| Crystal | Space group | Functional | Mixing energy relative to CdSnP2 and CdPbP2 in the I-42d structure [meV atom⁻¹] |
|---|---|---|---|
| PbSnCd2P4 | I-4, tetragonal | LAK | 0.899 |